amorphous TiO2 (4.1 OH per nm²) with Mo(NtBu)2(NMe2)2 chemisorbed at a surface O-H site as O-Mo(NtBu)2(NMe2)* after loss of one dimethylamine molecule, reaction Mo(NtBu)2(NMe2)* + H2 → MoH(NtBu)(NHtBu)(NMe2)* (with further changes of bonds), simulation cell cross-section 1.46 nm² / ωB97M-V//r2SCAN+rVV10 (remark: not checked against measurements; one patch of a glass that a learned potential made; other bonds change too; the precursor's own reaction is doubtful) / reaction barrier from the adsorbed state 0.59 eV / saddle-point energy relative to the isolated reactants 0.36 eV / reaction energy before product desorption, relative to the separated reactants, with the surface annealed -1.30 eV
AlN(0001), with NH2 on three in four of the top Al atoms and NH3 on the rest, carrying the product of Mo(cht)(CO)3 → Mo(cht)(CO)2* + CO, reaction Mo(cht)(CO)2* + H2 → Mo(cht)(CO)2(H2) (which leaves the surface), simulation cell cross-section 1.00 nm² / rev-vdW-DF2//r2SCAN+rVV10 (remark: not checked against measurements; a higher saddle may lie on the way; an unconfirmed saddle; the polar slab has an unscreened field) / reaction barrier from the adsorbed state 0.65 eV / saddle-point energy relative to the isolated reactants 0.56 eV
product state of O-H* + MoOCl4 → O-MoOCl3* + HCl on hydroxylated monoclinic ZrO2(-111) (4.5 bridging OH nm⁻²), reaction MoOCl3* + H2 → MoHCl3(OH)*, simulation cell cross-section 1.33 nm² / optB88-vdW//r2SCAN+rVV10 (remark: not checked against measurements) / reaction barrier from the adsorbed state 2.08 eV / saddle-point energy relative to the isolated reactants 1.91 eV / energy of the adsorbed products relative to the separated reactants 0.80 eV
bare Co(0001), reaction RuCpEt(CO)2 → C9H9O2Ru* + H* (by C-H scission; RuCpEt(CO)2 = dicarbonyl(cyclopentadienyl)(ethyl)ruthenium), 0.84 nm² cell / rev-vdW-DF2//r2SCAN+rVV10 (remark: r2SCAN+rVV10 missed its lab check on barriers) / reaction barrier from the adsorbed state 0.27 eV / saddle-point energy relative to the isolated reactants -1.73 eV
amorphous Si3N4 bearing 4.3 fluorine atoms and 4.3 NH groups per square nanometer, reaction Ru(PhEt)(Et-chd) → Ru(PhEt)* + Et-chd (Ru(PhEt)(Et-chd) = (1-ethyl-1,4-cyclohexadiene)(ethylbenzene)ruthenium), simulation cell cross-section 1.16 nm² / HSE06-D3(BJ)//r2SCAN+rVV10 (remark: r2SCAN+rVV10 missed its lab check on barriers; a higher saddle may lie on the way; a lower path may exist; an approximate top, which may be no true saddle; crowded by its periodic images; its edge-sharing tetrahedra may be unusually reactive; one patch of a glass that a learned potential made; the slab has a lower form) / reaction barrier from the adsorbed state 2.04 eV
cobaltocene-exposed amorphous SiO2 (4.1 OH·nm⁻²) carrying O-Co(C5H5)* from reaction with O-H*, with CpH released, reaction Co(C5H5)* + H2 → CoH(C5H5)* + H* (with that H on an atom that held the fragment), simulation cell cross-section 1.45 nm² / r2SCAN+rVV10 (remark: not checked against measurements; a spin crossing wasn't calculated; an unconfirmed saddle; one patch of a glass that a learned potential made; the precursor's own reaction is doubtful; the slab has a lower form) / reaction barrier from the adsorbed state 1.07 eV / saddle-point energy relative to the isolated reactants 0.56 eV
OH-terminated hexagonal La2O3(0001) at a coverage of 10.0 OH nm⁻², reaction Ru(EtCp)2 → Ru(EtCp)* + EtCp* (Ru(EtCp)2 = bis(ethylcyclopentadienyl)ruthenium), simulation cell cross-section 1.20 nm² / optB88-vdW//r2SCAN+rVV10 (remark: r2SCAN+rVV10 missed its lab check on barriers; crowded by its periodic images; the saddle covers only part of the step; the slab has a lower form; the surface has many forms, and lower ones may exist) / reaction barrier from the adsorbed state 2.73 eV / saddle-point energy relative to the isolated reactants 1.63 eV
bare Mo(110) slab, reaction Ta(NtBu)(NMe2)3 → Ta(NtBu)(NMe2)2* + NMe2* (Ta(NtBu)(NMe2)3 = (tert-butylimido)tris(dimethylamido)tantalum) at a full inhibitor layer of butanethiol (bound by BuSH → C4H9S* + ½ H2; 5.9 per nm²), less one molecule per cell,, simulation cell cross-section 1.54 nm² / optB88-vdW//r2SCAN+rVV10 (remark: not checked against measurements; from a constrained structure, not a true saddle; its electronic state is in doubt; the inhibitors move aside, over an unknown barrier) / reaction barrier from the adsorbed state 6.15 eV
bare TiN(100), reaction C2H5O* → C2H4 + O* + H* at a full inhibitor layer of ethanol (bound by EtOH → C2H5O* + ½ H2; 6.7 per nm²), 1.78 nm² cell / optB88-vdW//r2SCAN+rVV10 (remark: r2SCAN+rVV10 missed its lab check on layers' densities and losses) / energy barrier 2.11 eV / ΔE_rxn to the adsorbed products 1.59 eV / energy change of reaction, with the gaseous product released from the surface 1.95 eV / E_des of the gaseous product 0.35 eV
amorphous HfO2 with 6.7 OH/nm², reaction Hf(NEtMe)4 → HfC12H32N4(H)* (in which the surface's O-H bond parts, with what it took from the surface in brackets; Hf(NEtMe)4 = tetrakis(ethylmethylamido)hafnium), simulation cell cross-section 1.19 nm² / rev-vdW-DF2//r2SCAN+rVV10 (remark: r2SCAN+rVV10 missed its lab check on barriers; crowded by its periodic images; includes a rearrangement of the surface; one patch of a glass that a learned potential made) / reaction barrier from the adsorbed state 0.57 eV
hydroxylated wurtzite ZnO(0001), with 5.6 bridging OH per nm², reaction O-H* + Hf(NEtMe)4 → O-Hf(NEtMe)3* + HNEtMe (Hf(NEtMe)4 = tetrakis(ethylmethylamido)hafnium), 1.08 nm² cell / optB88-vdW//r2SCAN+rVV10 (remark: r2SCAN+rVV10 missed its lab check on barriers; crowded by its periodic images; includes a rearrangement of the surface; other bonds change too; the polar slab has an unscreened field) / reaction barrier from the adsorbed state 0.58 eV
disordered RuO2 adlayer on Ru(0001) with surface OH coverage of 3.8 per nm² (model of native RuOx on Ru), reaction RuCpEt(CO)2 → RuC7H5O2* + C2H5* (RuCpEt(CO)2 = dicarbonyl(cyclopentadienyl)(ethyl)ruthenium), simulation cell cross-section 1.57 nm² / optB88-vdW//r2SCAN+rVV10 (remark: r2SCAN+rVV10 missed its lab check on barriers; its electronic state is in doubt; one patch of a glass that a learned potential made) / reaction barrier from the adsorbed state 1.24 eV / saddle-point energy relative to the isolated reactants 0.15 eV
Si-OH/Ge-H-terminated Si0.5Ge0.5(100), every dimer having OH on its Si and H on its Ge, on alternate sides of the row, reaction Ge-H* + MoOCl4 → Ge-(MoOCl4·H)*, simulation cell cross-section 1.22 nm² / rev-vdW-DF2//r2SCAN+rVV10 (remark: r2SCAN+rVV10 missed its lab check on barriers; an electron probably moves on adsorption; one random arrangement of the alloy) / reaction barrier from the adsorbed state 1.14 eV
amorphous Al2O3 with 7.2 OH/nm², reaction O-H* + MoO2(acac)2 → O-MoO2(acac)* + Hacac (MoO2(acac)2 = bis(acetylacetonato)dioxomolybdenum) at a full inhibitor layer of acetylacetone (enol) (bound by Hacac + OH* → C5H7O2* + H2O; 3.6 per nm²), simulation cell cross-section 1.11 nm² / optB88-vdW//r2SCAN+rVV10 (remark: not checked against measurements; crowded by its periodic images; one patch of a glass that a learned potential made; the slab has a lower form) / reaction barrier from the adsorbed state 2.37 eV
bare Ir(111) slab, reaction Hf(NMe2)4 → C8H23HfN4* + H* (by C-H scission; Hf(NMe2)4 = tetrakis(dimethylamido)hafnium), simulation cell cross-section 1.02 nm² / rev-vdW-DF2//r2SCAN+rVV10 (remark: r2SCAN+rVV10 missed its lab check on barriers; crowded by its periodic images) / reaction barrier from the adsorbed state 0.80 eV / saddle-point energy relative to the isolated reactants -2.58 eV
bare Cu(111) slab, reaction C2F3O2* + H2O → CF3COOH + OH* at a full inhibitor layer of CF3COOH (bound by CF3COOH → C2O2F3* + ½ H2; 6.1 per nm²), simulation cell cross-section 1.48 nm² / optB88-vdW//r2SCAN+rVV10 (remark: r2SCAN+rVV10 missed its lab check on layers' densities and losses; includes a rearrangement of the surface) / reaction barrier from the adsorbed state 0.71 eV
bare Rh(111) slab, reaction MoCl5 → MoCl4* + Cl* at a full inhibitor layer of butanethiol (bound by BuSH → C4H9S* + ½ H2; 7.0 per nm²), simulation cell cross-section 0.99 nm² / r2SCAN+rVV10 (remark: not checked against measurements; a structure isn't fully relaxed; a surface atom is drawn up, over an unknown barrier; from a constrained structure, not a true saddle; r2SCAN+rVV10's magnetism here may be an artefact; the adsorbed precursor is ionized, so this holds only at about one per cell) / reaction barrier from the adsorbed state 4.56 eV
Si(100)-(2×1) with one Si–OH and one Si–H per dimer and all Si–OH sites along the same edge of the row, reaction Si-H* + Ru(tmm)(CO)3 → Si-Ru(CO)3(tmm·H)* (Ru(tmm)(CO)3 = tricarbonyl(trimethylenemethane)ruthenium), simulation cell cross-section 1.18 nm² / rev-vdW-DF2//r2SCAN+rVV10 (remark: r2SCAN+rVV10 missed its lab check on barriers; from a constrained structure, not a true saddle) / reaction barrier from the adsorbed state 1.63 eV / saddle-point energy relative to the isolated reactants 1.11 eV
pristine TiC(100), reaction Hf(NEtMe)4 → C12H31HfN4* + H* (by C-H scission; Hf(NEtMe)4 = tetrakis(ethylmethylamido)hafnium), simulation cell cross-section 1.21 nm² / optB88-vdW//r2SCAN+rVV10 (remark: r2SCAN+rVV10 missed its lab check on barriers; crowded by its periodic images) / reaction barrier from the adsorbed state 1.17 eV / saddle-point energy relative to the isolated reactants -1.22 eV
bare Ru(0001) slab, reaction C2F3O2* + H2 → CF3COOH + H* at a full inhibitor layer of CF3COOH (bound by CF3COOH → C2O2F3* + ½ H2; 6.3 per nm²), simulation cell cross-section 1.57 nm² / rev-vdW-DF2//r2SCAN+rVV10 (remark: r2SCAN+rVV10 missed its lab check on layers' densities and losses) / reaction barrier from the adsorbed state 0.88 eV / saddle-point energy relative to the isolated reactants 0.42 eV / energy of the adsorbed products relative to the separated reactants -0.15 eV / net reaction energy with reactants and products at infinite separation -0.09 eV / E_des of the gaseous product 0.06 eV
bare Ta(110) slab, reaction SiMe3(NMe2) → C5H14NSi* + H* (by C-H scission; SiMe3(NMe2) = (dimethylamino)trimethylsilane), simulation cell cross-section 1.23 nm² / r2SCAN+rVV10 (remark: this method missed its lab check on barriers) / reaction barrier from the adsorbed state 0.33 eV / saddle-point energy relative to the isolated reactants -0.89 eV
bare W(110) slab, reaction C2H5S2* → C2H5S* + S* at a full inhibitor layer of 1,2-ethanedithiol (bound by ethanedithiol → C2H5S2* + ½ H2; 3.4 per nm²), simulation cell cross-section 1.48 nm² / RPBE//r2SCAN+rVV10 (remark: r2SCAN+rVV10 missed its lab check on layers' densities and losses) / energy barrier 0.31 eV
H-terminated Ge(100)-(2×1), one H per surface dimer atom, reaction Si2H6 → SiH2(SiH3)* + H*, simulation cell cross-section 1.28 nm² / HSE06-D3(BJ)//r2SCAN+rVV10 (remark: r2SCAN+rVV10 missed its lab check on barriers) / reaction barrier from the adsorbed state 2.00 eV / saddle-point energy relative to the isolated reactants 1.43 eV
wurtzite-type CoO(0001) surface with a bridging OH coverage of 5.7 nm⁻² (model of the native oxide of Co), reaction Ru(cymene)(chd) → C16H21Ru* + H* (by C-H scission, and then H2O leaves to the gas, taking the surface's OH with it; Ru(cymene)(chd) = (1,3-cyclohexadiene)(p-cymene)ruthenium), simulation cell cross-section 1.40 nm² / HSE06-D3(BJ)//r2SCAN+rVV10 (remark: r2SCAN+rVV10 missed its lab check on barriers; a lower path may exist) / reaction barrier from the adsorbed state 1.33 eV / saddle-point energy relative to the isolated reactants 0.12 eV